First-principles data

LiBi3O6 (space group R3) by HSE06 → theoretical least direct gap 3.38 eV
hexagonal RbSn2 (space group P63/mmc, #194) by r2SCAN → theoretical band gap 0.00 eV